Computed values

Ba3Sr3SnGeO2 (space group R-3m) was studied in WC (remark: doubtful: it includes the strain energy of another functional's geometry), where its ΔE_mix vs. R-3m Ba3Sr3Sn2O2 and R-3m Ba3Sr3Ge2O2 equals 3.151 meV/atom.